[HSE06-D3(BJ)//r2SCAN+rVV10] clean Si(001)-2×1, with its top layer of Ge, reaction In (second layer) + Ge (top layer) → In (top layer) + Ge (second layer) (direct exchange between the top two layers; the two bonded atoms swap places directly, with no adatom or vacancy to help), 2.36 nm² cell (remark: not checked against measurements): barrier height = 0.81 eV
[r2SCAN+rVV10] amorphous SiOₓ with x = 1.75 (modelled as Si40O70), reaction Si-O + H2O → Si-OH + H-O of one molecule with one Si-O bond, lowest found in a search over such bonds (remark: this method missed its lab check on reaction energies; the glass is a bond-switching model): reaction energy relative to the gas-phase molecule and the pristine glass (negative = exothermic) = -0.71 eV
[transition-state theory on PBE0-D3(BJ) with Lindemann falloff] the gas-phase reaction CH3C(CH2)OH → CH3CCH + H2O (remark: the same calculation in ωB97M-V missed its lab check on main-group rates): log10 of the rate coefficient in s⁻¹ at 300 °C with N2 as bath gas at 100 Pa = -16.4
[ωB97M-V/SMD//B3LYP-D4] CH3C(O)OOH + Si(GeH3)3(OSiH3) reaction yielding CH3COOH + Si(GeH3)2(OGeH3)(OSiH3) in water, 1 molar in pure water, molecules treated as undissociated, explicit solvent omitted (remark: checked against only a few measurements): change in Gibbs energy on reaction at 25 °C = -450.1 kJ mol⁻¹, Eel(products) − Eel(reactants) = -455.6 kJ mol⁻¹
[harmonic transition-state theory on r2SCAN+rVV10//rev-vdW-DF2] reaction Ru(EtCp)* → Ru(cyclo[C(CH2CH3)CCHCHCH])* + H* on Ru(10-15) (remark: the same calculation in rev-vdW-DF2 missed its lab check on barriers; the barrier may be far too high, as the path may not begin at the reactant's lowest pose): log10 kf(200 °C) in s⁻¹ = 2.7, log10 kf(300 °C) in s⁻¹ = 4.6, log10 kf(400 °C) in s⁻¹ = 6.0, log₁₀(k_−1/s⁻¹), reverse step, per site with θ = 1 for each reacting adsorbate, T = 300 °C = 4.0
[r2SCAN on r2SCAN+rVV10 geometries] vacancy of oxygen at the 180-degree domain wall on (010) in polar orthorhombic (Pca21) Hf0.5Zr0.5O2, with the tetragonal pattern reversed and the polar layers in register, which is locally Pbca, cations ordered in planes that alternate along c, charge +2, defect at (0.25, 0.75, 0.25) of the non-polar parent's cell, 3-fold O site, one defect per 53 Å² of wall (remark: not checked against measurements; uncorrected for its images' field, which can attract the wall): defect–domain-wall binding energy (positive = attractive) = -0.001 eV, absolute energy difference between the two domains = 0.000 eV
[r2SCAN+rVV10] amorphous organosilicate dielectric (SiCOH) containing one -CH3 group per silicon atom (simulated as Si22C22O33H66), reaction Si-O + HCl → Si-Cl + H-O of one molecule with one Si-O bond, at one 1.64 Å bond picked for a low transition state, with the attacked Si bonded to O at 1.62, O at 1.64, O at 1.65 and C at 1.84 Å, and the leaving O to 2 Si at an angle of 127° to the bond (remark: the glass is a bond-switching model): ZPE correction to the energy of the unreacted molecule next to the bond (relative to the free gas and bare glass) = 0.05 eV, zero-point contribution to the energy of reaction (referenced to the isolated molecule and pristine glass) = 0.13 eV
[ωB97X-D3(BJ)] gaseous GaBr3, name: gallium tribromide: net atomic charge of gallium in the Hirshfeld scheme = 0.43 e, Hirshfeld net atomic charge on each bromine = -0.14 e
[LAK on r2SCAN geometries] amorphous indium gallium zinc oxide with an atomic ratio of In:Ga:Zn = 10:1:1, In atom (bonded to 6 O at 2.07 to 2.63 Å), quenched sample no. 3, free of defects (remark: such values missed their lab check, which had only other elements; a learned potential made the glass; the sign means little, as η is near 1): C_Q(¹¹⁵In) = -258 MHz
[PBE0-D3(BJ)//ωB97X-D3(BJ)] gaseous RuOCl4, name: tetrachlorooxoruthenium (remark: not checked against measurements): IE_v = 10.41 eV, adiabatic ionisation potential (AIP) for forming the rearranged cation = 10.13 eV, EA (vertical) = 3.84 eV, adiabatic electron affinity = 4.48 eV, vertical electron detachment energy of the anion = 4.86 eV
[HSE06 on r2SCAN geometries] amorphous In-Ga-Zn oxide (In:Ga:Zn = 4:1:1), Zn atom (bonded to 4 O at 1.96 to 2.08 Å), defect-free, quenched sample 3 (remark: such values missed their lab check; a learned potential made the glass; the sign means little, as η is near 1): ⁶⁷Zn quadrupole coupling constant (C_Q) = 13.0 MHz
[transition-state theory on rev-vdW-DF2//r2SCAN+rVV10] β-Si3N4(0001) surface terminated with 6.0 OH nm⁻² and 6.0 NH nm⁻², dichlorobis(cyclopentadienyl)hafnium adsorbed, 1.50 nm² periodic slab model (remark: not checked against measurements; the slab has a lower form): kB T² d ln k_des/dT for molecular desorption at 250 °C = 0.53 eV, 150 °C rate constant for desorption as the intact molecule, as log10(k/s⁻¹) = 11.4, 250 °C rate constant for desorption as the intact molecule, as log10(k/s⁻¹) = 12.6
[r²SCAN] RuAl (ruthenium aluminide) (Pm-3m, cubic), biaxial tension, εxx = εyy, σzz = 0, z ⊥ (110) (remark: run without spin, though a magnetic state lies lower at the highest stress; past the first instability in r2SCAN): strain energy at 8% biaxial strain = 173.7 meV atom⁻¹, strain energy at 10% biaxial strain = 251.9 meV atom⁻¹, strain energy at 11.1% biaxial strain = 296.9 meV atom⁻¹, strain energy at 12% biaxial strain = 333.0 meV atom⁻¹, strain energy at 13% biaxial strain = 372.7 meV atom⁻¹, strain energy at 14% biaxial strain = 410.4 meV atom⁻¹
[RPBE//rev-vdW-DF2] formation of cyclo[C(CHCH3)CHCHCHCH]* and H* from adsorbed C5H4Et on Ir(111) (remark: not checked against measurements): ΔE_rxn (species adsorbed separately) = -0.36 eV
[ωB97M-V//ωB97X-D3(BJ)] homogeneous gas-phase protolytic reaction between NiCl2 and CH3OH producing Ni(CH3O)Cl and HCl (remark: this method missed its lab check on transition metals' reaction enthalpies): enthalpy change from reactants to products at 298 K = 56.5 kJ mol⁻¹, Gibbs free energy of reaction at 100 °C and 1 bar = 52.5 kJ mol⁻¹, Gibbs free energy of reaction at 200 °C and 1 bar = 51.7 kJ mol⁻¹, Gibbs free energy of reaction at 300 °C and 1 bar = 50.7 kJ mol⁻¹, Gibbs free energy of reaction at 400 °C and 1 bar = 49.8 kJ mol⁻¹
[rev-vdW-DF2] splitting of chemisorbed HBr into bromine and hydrogen adatoms on Mo(110) pre-covered by bromine at 6.2 atoms/nm², periodic surface cell of 1.12 square nanometres (remark: the saddle is mainly another motion than the bond's breaking): stretched Br-H bond length in the TS geometry (bond breaking) = 1.47 Å, modulus of the imaginary harmonic frequency of the transition structure on a rigid slab = 238 cm-1, Q_ads^TS (Bader, net) = -0.01 e, change in forward activation energy on including zero-point energy = -0.03 eV
[B2GP-PLYP-D3(BJ)//ωB97X-D3(BJ)] gaseous Ta(OMe)5, name: pentamethoxotantalum (remark: not checked against measurements): IE_v = 9.76 eV, adiabatic ionization energy (AIE) = 8.24 eV
[G₀W₀@r2SCAN + r2SCAN+rVV10 relaxation energies] ordered InAs0.25P0.75 (P-43m, cubic), Ge-for-P substitution (GeP), alloy with an ordered atomic arrangement (remark: not converged with the cell's size; not checked against measurements): trap level Et − Ev (0/-1) = 0.18 eV
[GGA-PBEsol] C (carbon) (Fd-3m, cubic), under uniaxial tension along [211], all other stress components relaxed: true stress at 14% tensile strain = 95.7 GPa, true stress at 14.5% tensile strain = 95.6 GPa, true stress at 15% tensile strain = 95.0 GPa, true stress at 15.6% tensile strain = 93.3 GPa
[r2SCAN ΔSCF] diamond-cubic germanium (Fd-3m, cubic), H–As defect pair (H_i–As_Ge), at the measured lattice, charge 0, atom: Ge with 1 H at 1.60 Å, 3 Ge at 2.42 Å and 1 As at 3.05 Å, 1.6 Å from the defect (remark: such values missed their lab check; one k-point can split like atoms by about 0.3 eV): ΔEB(Ge 2p) relative to the perfect crystal = -0.23 eV, Ge 2p initial-state CLS vs. defect-free bulk = -0.30 eV, final-state contribution to the Ge 2p core-level shift relative to the perfect crystal = 0.07 eV
[B2GP-PLYP-D3(BJ)//ωB97X-D3(BJ)] I atom elimination from CoOI upon gas-phase electron capture to leave the CoO⁻ anion (remark: not checked against measurements; a ground state's spin is unsure): thermodynamic energy threshold E_thr at 0 K = 1.57 eV
[r2SCAN ΔSCF] amorphous InGaZnO4 of low density (5.24 g/cm³), O atom (neighbours Ga at 2.00 Å (which has 5 O), Zn at 2.03 Å (5 O), Zn at 2.08 Å (4 O), In at 2.10 Å (4 O); 2.91 Å from the defect) at an O vacancy (charge +2; the missing O was bonded to 1 In, 1 Ga and 1 Zn; nearest metals In at 2.6 Å, Zn at 2.9 Å and Zn at 3.4 Å) (remark: not checked against measurements; a learned potential made the glass; includes a lasting rearrangement of the glass; without the cell's charged background, about 0.2 eV higher per unit of positive charge): O 1s chemical shift in binding energy, referenced to the average of all O sites in the defect-free film = 0.65 eV
[harmonic transition-state theory on r2SCAN+rVV10//rev-vdW-DF2] the reaction CH3CH2CH2CH2* → CH3CH2CHCH2* + H* on Rh(211) (remark: the same calculation in rev-vdW-DF2 missed its lab check on barriers; the slab's lower magnetic state isn't used): log10 kf(200 °C) in s⁻¹ = 13.0, log10 kf(300 °C) in s⁻¹ = 13.1, log10 kf(400 °C) in s⁻¹ = 13.1, log₁₀(k_−1/s⁻¹), reverse step, per site with θ = 1 for each reacting adsorbate, T = 300 °C = 6.9
[r2SCAN+rVV10] Al-substituted m-phase Hf0.5Zr0.5O2 (P21/c) with an Al cation fraction of 6.25% and a compensating O-vacancy fraction of 1.56%, zero pressure, one Hf15Zr15Al2O63 SQS (remark: not checked against measurements): shortest axis of the pseudocubic unit cell = 5.112 Å, intermediate-length cell edge in the pseudocubic setting = 5.158 Å, maximum pseudocubic lattice parameter = 5.288 Å
[RPBE-D3//r2SCAN+rVV10] PH3 adsorbed on fluorinated monoclinic ZrO2(-111), with 18.0 F per nm², coverage 0.75 per nm², intact (remark: not checked against measurements; the surface is metastable, as it has a lower form; a bond of the surface opens): E_ads (negative for stable adsorption) = -0.44 eV
[RPBE on rescaled r2SCAN geometries] AlIr (Pm-3m, cubic), N bound to the Al vacancy, N coordination: 3 Al + 2 Ir, incl. E_f(V_Al) vs. elemental Al, N source: NH3, H2 released (remark: not checked against measurements; the real crystal is probably full of vacancies, unlike this ideal one): dissolution energy neglecting zero-point vibrations = 5.33 eV, heat of solution with the ZPE correction calculated in r2SCAN = 4.94 eV
[HISS] wurtzite aluminum nitride (P6_3mc, hexagonal), Zn-for-Al substitution (ZnAl), total magnetization (μB): 1 for q = 0, 0 for q = -1 (remark: such barriers missed their lab check, and real ones can be far lower): hole capture barrier from Marcus theory (initial charge state -1) = 0.04 eV
[GGA-PBEsol] ordered Hf0.5Zr0.5O2 (Pc, monoclinic), Ga interstitial defect (Ga_i), ordered phase of the alloy, lowest-energy point on the hopping path (remark: a rival form or path lies close; not checked against measurements): relaxation volume of the defect with charge +1, electron chemical potential at the VBM = 12.5 Å3, relaxation volume in charge state +1 with the Fermi level at the conduction band minimum = 14.8 Å3
[HSE] SiO2 on (001)-oriented Si (structure model 3), Si dangling bond (backed by three Si, a model of the Pb1 centre) near the interface, Si side of interface 1, d = 1.1 Å (remark: one site in one model; this method failed its lab check): defect level (0/-1) above EV of a-SiO2 = 4.50 eV, separation between the amorphous SiO2 conduction-band edge and the 0/-1 trap level, EC − Et = 2.97 eV
[PBEsol with a finer k-mesh on r2SCAN+rVV10 geometries] a shorted capacitor of polar (Pca21) HfO2 (111) between Cu(111) electrodes, 6 cation planes thick, fcc Cu strained to fit the film, abrupt single-domain model, polarization counted from cubic fluorite (remark: the same calculation in r2SCAN+rVV10 missed its lab check; the electrode is strained by up to 6.2%; an electrode reconstructed; includes any change in the interface's bonding): ΔφBn on switching P from pointing toward the electrode to pointing away from it = 0.17 eV
[scalar-relativistic r2SCAN] Mg–Kr pair (neutral atoms, isolated), lowest electronic state found, unrestricted calculation: ⟨S²⟩ at 1.1 Å = 0.00, ⟨S²⟩ at 1.2 Å = 0.00, ⟨S²⟩ at 1.3 Å = 0.00, ⟨S²⟩ at 1.4 Å = 0.00, ⟨S²⟩ at 1.5 Å = 0.00, ⟨S²⟩ at 1.6 Å = 0.00
[HSE06-D3//r2SCAN+rVV10] RuCp2 adsorbed on Si(110), with one H on each top Si atom, molecular adsorption, coverage 0.80 nm⁻² (remark: not checked against measurements): E_ads (negative for stable adsorption) = -0.50 eV